Calculated properties

formula; space group; case; theory; remark; result
C54 TiSi2; Fddd; titanium monovacancy neighboring palladium incorporated on the titanium sublattice (V_{Ti}–Pd_{Ti}), ground-state configuration along the migration path; r²SCAN; "a rival form or path lies close; not checked against measurements"; "lowest principal value of the force dipole tensor (positive when it dilates the crystal) -9.7 eV; P2, elastic dipole tensor eigenvalue with P1 ≤ P2 ≤ P3 (positive for expansion) -3.9 eV; P1 (elastic dipole principal values ordered P1 ≥ P2 ≥ P3, positive for dilatation of the crystal) 0.4 eV"
4H-SiC; -; oxygen interstitial neighboring interstitial carbon (O_{i}–C_{i}), lowest-energy configuration for each charge state; HSE06; not checked against measurements; "lowest diagonal component of the elastic dipole tensor in its principal axes, for charge state +1 and a Fermi level at the valence band edge (positive if it swells the crystal) 10.6 eV; intermediate principal value of the elastic dipole tensor (positive = expansive) for charge state +1, Fermi level at the VBM 16.4 eV; P_max(q = +1, EF = E_VBM), largest eigenvalue of the elastic dipole tensor (positive = expansion) 52.4 eV"
w-AlN; -; aluminum monovacancy neighboring silicon incorporated on the aluminum sublattice (V_{Al}–Si_{Al}), lowest-energy configuration for each charge state; r²SCAN; not checked against measurements; "lowest diagonal component of the elastic dipole tensor in its principal axes, for charge state -1 and a Fermi level at the valence band edge (positive if it swells the crystal) -6.3 eV; intermediate principal value of the elastic dipole tensor (positive = expansive) for charge state -1, Fermi level at the VBM 2.5 eV; P_max(q = -1, EF = E_VBM), largest eigenvalue of the elastic dipole tensor (positive = expansion) 7.4 eV"
A-La2O3; -; silicon interstitial (Si_{i}), ground-state configuration along the migration path; PBEsol; "a rival form or path lies close; not checked against measurements"; "lowest principal value of the force dipole tensor at defect charge q = 0 (positive when it dilates the crystal) 15.0 eV; P2 (q = 0), elastic dipole tensor eigenvalue with P1 ≤ P2 ≤ P3 (positive for expansion) 18.2 eV; highest principal component of the elastic dipole tensor, P_max (charge state 0, positive for expansion of the host) 24.7 eV"
monoclinic ZrO2; P21/c; niobium incorporated on the zirconium sublattice (Nb_{Zr}), lowest-energy configuration for each charge state; HSE06; "the supercell may bias an open shell's anisotropy; not checked against measurements"; "lowest principal value of the force dipole tensor at defect charge q = 0 (positive when it dilates the crystal) -5.1 eV; P2 (q = 0), elastic dipole tensor eigenvalue with P1 ≤ P2 ≤ P3 (positive for expansion) -2.6 eV; highest principal component of the elastic dipole tensor, P_max (charge state 0, positive for expansion of the host) -1.2 eV"
α-quartz SiO2; -; chromium interstitial (Cr_{i}), ground-state configuration along the migration path; r²SCAN; "the supercell may bias an open shell's anisotropy; not checked against measurements"; "lowest diagonal component of the elastic dipole tensor in its principal axes, for charge state +2 and a Fermi level at the valence band edge (positive if it swells the crystal) -1.7 eV; intermediate principal value of the elastic dipole tensor (positive = expansive) for charge state +2, Fermi level at the VBM -0.6 eV; P_max(q = +2, EF = E_VBM), largest eigenvalue of the elastic dipole tensor (positive = expansion) 4.9 eV"
zinc blende Si0.5Ge0.5; -; phosphorus incorporated on the germanium sublattice neighboring boron incorporated on the germanium sublattice (P_{Ge}–B_{Ge}), ordered alloy, ground-state structure in each charge state; HSE06; not checked against measurements; "lowest principal value of the force dipole tensor at defect charge q = 0 (positive when it dilates the crystal) -15.2 eV; P2 (q = 0), elastic dipole tensor eigenvalue with P1 ≤ P2 ≤ P3 (positive for expansion) -15.0 eV; highest principal component of the elastic dipole tensor, P_max (charge state 0, positive for expansion of the host) -14.6 eV"
ZnGaInO4; P2/m; zinc-on-gallium antisite neighboring a zinc-on-gallium antisite (Zn_{Ga}–Zn_{Ga}), cation-ordered phase, lowest-total-energy configuration at each defect charge; DD-r²SCAN; "the supercell may bias an open shell's anisotropy; not checked against measurements"; "lowest diagonal component of the elastic dipole tensor in its principal axes, for charge state -1 and a Fermi level at the valence band edge (positive if it swells the crystal) 4.9 eV; intermediate principal value of the elastic dipole tensor (positive = expansive) for charge state -1, Fermi level at the VBM 6.7 eV; P_max(q = -1, EF = E_VBM), largest eigenvalue of the elastic dipole tensor (positive = expansion) 11.2 eV"
β-Si3N4; -; tin incorporated on the silicon sublattice (Sn_{Si}), lowest-energy configuration for each charge state; r²SCAN; not checked against measurements; "lowest diagonal component of the elastic dipole tensor in its principal axes, for charge state -2 and a Fermi level at the valence band edge (positive if it swells the crystal) 8.6 eV; intermediate principal value of the elastic dipole tensor (positive = expansive) for charge state -2, Fermi level at the VBM 9.4 eV; P_max(q = -2, EF = E_VBM), largest eigenvalue of the elastic dipole tensor (positive = expansion) 30.7 eV"
o-HfO2; Pca21; titanium incorporated on the hafnium sublattice (Ti_{Hf}), lowest-energy configuration for each charge state; HSE06; "the supercell may bias an open shell's anisotropy; not checked against measurements"; "lowest diagonal component of the elastic dipole tensor in its principal axes, for charge state -1 and a Fermi level at the valence band edge (positive if it swells the crystal) -3.0 eV; intermediate principal value of the elastic dipole tensor (positive = expansive) for charge state -1, Fermi level at the VBM -1.9 eV; P_max(q = -1, EF = E_VBM), largest eigenvalue of the elastic dipole tensor (positive = expansion) 0.4 eV"
bixbyite In2O3; Ia-3; cobalt incorporated on the indium sublattice (Co_{In}), lowest-energy configuration for each charge state; DD-r²SCAN; "the supercell may bias an open shell's anisotropy; not checked against measurements"; "lowest diagonal component of the elastic dipole tensor in its principal axes, for charge state -1 and a Fermi level at the valence band edge (positive if it swells the crystal) -4.0 eV; intermediate principal value of the elastic dipole tensor (positive = expansive) for charge state -1, Fermi level at the VBM -3.6 eV; P_max(q = -1, EF = E_VBM), largest eigenvalue of the elastic dipole tensor (positive = expansion) -3.5 eV"
diamond cubic Si; Fd-3m; gold interstitial (Au_{i}), lowest-energy configuration for each charge state; HSE06; -; "lowest diagonal component of the elastic dipole tensor in its principal axes, for charge state +1 and a Fermi level at the valence band edge (positive if it swells the crystal) 8.8 eV; intermediate principal value of the elastic dipole tensor (positive = expansive) for charge state +1, Fermi level at the VBM 12.4 eV; P_max(q = +1, EF = E_VBM), largest eigenvalue of the elastic dipole tensor (positive = expansion) 12.4 eV"